Simulation summary

With MACE-MPA-0 (machine-learned potential), we obtain for HfTi₅C₄ (P3m1) an energy of formation of -0.71 eV per atom.